Calculated properties

Within DFT-r2SCAN, La₄Mg (I4/mmm) is found to have an unscreened plasma frequency of 3.02 eV, an rms electron group velocity at E_F of 3.75 ×10⁵ m/s, a ρ_0λ product of 21.6 ×10⁻¹⁶ Ω m², a lowest plasma frequency ω_p of 2.28 eV, a maximum plasma energy ħω_p of 3.33 eV and a ρλ along the most favorable axis of 18.2 ×10⁻¹⁶ Ω m².
Sc₃RhGa₃Si₂ (P-62m) was studied in DFT-r2SCAN, where its unscreened plasma frequency equals 2.86 eV, its rms electron group velocity at E_F equals 4.43 ×10⁵ m/s, its ρ_0λ product equals 28.2 ×10⁻¹⁶ Ω m², its lowest plasma frequency ω_p equals 2.81 eV, its maximum plasma energy ħω_p equals 2.95 eV and its ρλ along the most favorable axis equals 22.7 ×10⁻¹⁶ Ω m².